Calculated properties

- α-Al2O3 (R-3c), Ga on Al's site next to a vacancy of Al, charge 0, spin 3/2, about C1 symmetry, nucleus: O with 3 Al at 1.87 to 1.94 Å, 3.23 Å from the atom with the most spin: r2SCAN on HSE06 geometries (remark: a state with opposed spins is lower; the ground state is unsure) ¹⁷O quadrupolar coupling constant CQ -11.4 MHz, spin density integrated over the atom's Voronoi cell 0.702 electrons
- alpha-quartz SiO₂, S_O–C_Si center, charge -1, spin 1/2, about C1 symmetry, nucleus: S with 1 Si at 1.97 Å, part of the defect, 3.05 Å from the atom with the most spin: HSE06 (remark: a lower, rearranged state exists) ³³S nuclear quadrupole coupling constant -17.3 MHz, EFG asymmetry (Vxx − Vyy)/Vzz 0.07, spin density integrated over the atom's Voronoi cell 0.004 electrons, atomic s spin population ρs (PAW sphere) 0.001 electrons, PAW-sphere p spin population of the atom 0.002 electrons
- an O vacancy near the interface of Al2O3 on Ga-terminated GaAs(001), 0.1 Å into the amorphous Al2O3 from interface 1, the upper cation-terminated (001) face of GaAs against Al2O3: TASK (remark: one site in one model; shallow levels aren't counted; includes a wider rearrangement of the stack; a lower structure may be missing) equilibrium charge state with EF = E_VBM of GaAs 2 e, q (EF at GaAs CBM) 0.00 e
- amorphous In-Ga-Zn oxide (In:Ga:Zn = 2:3:1), O atom (bonded to 3 In and 1 Ga; 2.98 Å from the defect) at an O vacancy (charge +2; the missing O was bonded to 1 In, 1 Ga and 1 Zn; nearest metals Zn at 2.3 Å, In at 2.4 Å, Ga at 2.6 Å, In at 3.0 Å and In at 3.2 Å): r2SCAN (remark: not checked against measurements; a learned potential made the glass; includes a lasting rearrangement of the glass; without the cell's charged background, about 0.2 eV higher per unit of positive charge; with the core hole its sign may differ) initial-state contribution to the O 1s binding energy shift from the average over O atoms in the defect-free film 1.21 eV, initial-state O 1s core-level shift (CLS) from the same atom's binding energy in the pristine structure 0.22 eV
- transport of a substitutional S atom with an accompanying vacancy on the Al sublattice along the Σ3 (111)[11̄0] symmetric tilt grain boundary of CsCl-prototype IrAl: RPBE (remark: not checked against measurements) E_seg relative to the same defect in bulk IrAl (negative = bound) 0.19 eV
- 4H-SiC (P63mc), Cl on C's site, 4H polytype, hexagonal (h) C site, charge -1: PBEsol (remark: from a small supercell, whose images affect the defect strongly) on-site force constant of Cl along the softest direction 6.4 eV/Å², intermediate principal value of the onsite force-constant tensor Φii of the chlorine atom 10.6 eV/Å², on-site force constant of Cl along the stiffest direction 11.4 eV/Å²
- the reaction Ti(N(CH3)2)3(Cp)* → Ti(N(CH3)2)2(Cp)* + N(CH3)2* on Si-terminated C54-TiSi2(111) precovered with 7.7 CH3 per nm², 1.82 nm² cell: RPBE//rev-vdW-DF2 (remark: the surface itself rearranges; an adsorbed state may be short-lived; the barrier may be too high, as the path starts above the reactants' lowest state; the layer rearranges into a higher form than its reference, and a lower one may exist; the reactant is unbound in this method, so this means little) activation energy from the adsorbed reactant 3.32 eV
- clean (110) surface of GaAs following HCl adsorption to a coverage of 6.7 molecules/nm², removal of one surface atom as AsCl3(g), 1.35 nm² cell: rev-vdW-DF2//r2SCAN+rVV10 (remark: not checked against measurements; a rebuilt layer, which a real surface needn't reach; an upper bound) energy required for removal at the least strongly held site found, any ligands being taken from the surface 3.30 eV
- silicon (amorphous, hydrogenated, 10 at.% H, cell formula H₁₂Si₁₀₈), reaction Si-Si + HBr → Si-Br + H-Si of one molecule with one Si-Si bond, at one 2.35 Å bond picked as typical, with the attacked Si bonded to 4 Si, and the leaving Si to 4 Si at angles of 98°, 100° and 102° to the bond, in the product: r2SCAN+rVV10 (remark: a learned potential made the glass; the molecule splits at another bond first) attacked silicon to leaving silicon distance 3.81 Å, d(Si–Br) between the attacked atom and the Br from the molecule 2.30 Å, distance between the Br of the molecule and the transferred H 4.37 Å, Si(leaving)–H(transferred) distance 1.50 Å
- NbC (niobium carbide) (Fm3̄m, #225), Bᵢ diffusion, under 1 bar each of B2H6 and H2, as if the solution stayed dilute and no compound formed: r2SCAN + harmonic transition-state theory (remark: not checked against measurements; the defect's cell may have distorted, which slightly raises its energy) log₁₀[Φ/(atoms m⁻¹ s⁻¹)] at 100 °C -32.3, log₁₀[Φ/(atoms m⁻¹ s⁻¹)] at 400 °C -5.6, log₁₀[Φ/(atoms m⁻¹ s⁻¹)] at 800 °C 6.9
- m-ZrO₂, Y_Zr–Y_Zr center, in its lowest form at each charge: HSE06 (remark: the pair may not be bound; its two charges lie on unlike sites or axes; not checked against measurements) Fermi level above EV at which the stable charge state changes between 0 and -2, for a hydrostatic volume change of -1.5% 1.183 eV, Fermi level above EV at which the stable charge state changes between 0 and -2, for a hydrostatic volume change of +1.5% 1.152 eV, ε(0/-2) − E_VBM at -2% biaxial (001) strain 1.233 eV, ε(0/-2) − E_VBM at +2% biaxial (001) strain 1.167 eV, CTL (0/-2) referenced to the valence band edge at -1% strain, uniaxial loading along [100] 1.180 eV, CTL (0/-2) referenced to the valence band edge at +1% strain, uniaxial loading along [100] 1.153 eV
- Si dangling bond with two Si back bonds and one O back bond near the Si(001)/HfO₂ interface after S addition, 0.5 Å into the Si from interface 1, the upper (001) face of Si against HfO2: HSE06 (remark: one site in one model; a metastable level; a lower structure may be missing; the passivant also bonds to other atoms; this method missed its lab check) 0/-1 CTL with respect to the VBM of Si 0.16 eV
- gaseous SnMe2(tBu), name: (tert-butyl)dimethyltin: G0W0@ωB97X-D3(BJ)//ωB97X-D3(BJ) (remark: not checked against measurements) ionisation energy of occupied level 1, counted from the highest, degenerate levels grouped 7.3 eV, ionisation energy of occupied level 2, counted from the highest, degenerate levels grouped 8.8 eV, ionisation energy of occupied level 3, counted from the highest, degenerate levels grouped 9.2 eV, ionisation energy of occupied level 4, counted from the highest, degenerate levels grouped 9.8 eV, ionisation energy of occupied level 5, counted from the highest, degenerate levels grouped 10.1 eV, ionisation energy of occupied level 6, counted from the highest, degenerate levels grouped 11.8 eV
- reconstructed clean m-HfO₂(001) surface, subsequently with O exchanged for 2 F (2.8 per nm²), recoil ejection of Hf from the surface, kick along the outward normal to the Hf atom, which has 4 Hf-O and 2 Hf-F bonds to the surface and lies 1.21 Å below the highest atom, 1.06 nm² cell at 0 K: PBEsol on r2SCAN geometries (remark: not checked against measurements) neutral Hf removal energy at frozen geometry 25.52 eV
- β-Ga2O3 (C2/m), F on O's site next to Li on Ga's site, charge 0, spin 1/2, on the Ga site with 4 O at a mean 1.84 Å and the O site with 3 Ga at a mean 1.91 Å, about C1 symmetry, nucleus: Ga with 4 O at 1.83 to 1.86 Å, 3.33 Å from the atom with the most spin: r2SCAN on HSE06 geometries (remark: the isotropic part lacks core polarization; in a test radical the isotropic part was over 25% off the all-electron value) isotropic hyperfine parameter a(⁶⁹Ga) -20.5 MHz, axial hyperfine coupling constant b of ⁶⁹Ga (with A∥ = a + 2b) 0.62 MHz
- H⁺ release from [Bi(C₆H₅O₂)(H₂O)₆]²⁺ yielding [Bi(C₆H₄O₂)(H₂O)₃]⁺ + 3 H₂O in water, ligand, in any protonation state: catecholate: ωB97M-V/SMD//B3LYP-D4 with no outer waters and a literature proton hydration energy (remark: this method missed its lab check; the method's mean absolute error on like measurements is 4.1 log units) −log Ka at 25 °C -9.0, ΔrG⦵(25 °C) -51.4 kJ/mol
- transport of a substitutional Ta atom with an accompanying vacancy on the Ni sublattice along the Σ3 (111)[11̄0] symmetric tilt grain boundary of CsCl-prototype NiAl: RPBE (remark: not checked against measurements; the defect's lowest form includes an antisite, and might come apart) E_seg relative to the same defect in bulk NiAl (negative = bound) -1.33 eV
- perovskite BaZrO3 with 1 Zn for Zr and 1 O vacancy in 8 formula units, lowest arrangement found, stress-free, space group Cm, pseudocubic axes a ≤ b ≤ c, single domain at 0 K and fixed strain: r2SCAN+rVV10 with PBEsol's Born charges and ε∞ (remark: this method missed its lab check; the cell is polar, so this may be a frozen ferroelectric's response; its symmetry isn't settled) lowest principal static dielectric constant 41.6, intermediate principal value of the static permittivity tensor 41.7, highest principal value of the static permittivity tensor 42.0
- amorphous oxide with a metal composition of In:Ga:Zn = 2:1:3, O atom (bonded to 4 Zn; 2.43 Å from the defect) at an O vacancy holding two H (charge 0; as two H on metals; the missing O was bonded to 2 In and 2 Zn; nearest metals In at 2.2 Å, In at 2.2 Å, Zn at 2.4 Å, Zn at 3.1 Å and Zn at 3.1 Å): r2SCAN (remark: not checked against measurements; a learned potential made the glass; with the core hole its sign may differ) initial-state contribution to the O 1s binding energy shift from the average over O atoms in the defect-free film 0.23 eV, initial-state O 1s core-level shift (CLS) from the same atom's binding energy in the pristine structure -0.23 eV
- product-complex minimum on the gas-phase potential energy surface for the protolysis PtF₆ + PH₃ → Pt(PH₂)F₅ + HF, triplet: ωB97M-V//ωB97X-D3(BJ) (remark: not checked against measurements; strong spin-orbit coupling is left out) relative enthalpy ΔH at 298 K (isolated reactants taken as zero) -284.6 kJ/mol
- Si3N4 on the polar faces of GaN, Si atom (bonded to 3 N at 1.73 to 1.80 Å; 1.7 Å from the defect's centre; 4.5 Å into the amorphous Si3N4 from the interface at the Ga face (0001) of GaN) at an N vacancy (charge 0; spin moment 1 μB; 3.4 Å into the amorphous Si3N4 from the interface at the Ga face (0001) of GaN) in a stack: PBEsol ΔSCF on HSE06 geometries (remark: atoms' shifts narrowly missed their lab check; one small model of the interface; the frozen core made Si's shifts 12% too large in test molecules) initial-state (IS) core-level shift ΔEIS of Si 2p, with the mean binding energy inside the defect-free amorphous Si₃N₄ taken as zero -0.10 eV, Si 2p binding energy shift arising from final-state effects, relative to the average line inside the amorphous Si₃N₄ in the absence of the defect -0.67 eV
- amorphous oxide with a metal composition of In:Ga:Zn = 5:1:6, Ga atom (bonded to 4 O at 1.81 to 1.88 Å), defect-free, quenched sample 6: HSE06 on r2SCAN geometries (remark: such values missed their lab check; a learned potential made the glass) ⁷¹Ga quadrupole coupling constant (C_Q) 11.2 MHz
- the aqueous cleavage of the Si-Ge bond of SiH(OH)2-GeH3 (a cluster model of SiGe) by acid hydrolysis with H3O⁺, 3 further explicit waters, etchant at 1 mol/L, direct path with no adduct: ωB97M-V/C-PCM//B3LYP-D4 (remark: this method missed its lab check; the change with temperature is unreliable; probably too high, as the hydronium must stay beside the bond; ωB97M-V's barriers for Ge and SiGe are far above those from measured etch rates) log10 of the per-bond transition state theory rate in s⁻¹ at 80 °C in 1 M etchant -9.3, log10 of the per-bond transition state theory rate in s⁻¹ at 160 °C in 1 M etchant -7.1
- gaseous NbCl3(OiPr), name: trichloro(isopropoxo)niobium: ωB97M-V//ωB97X-D3(BJ) (remark: not checked against measurements) EA_adiab 1.91 eV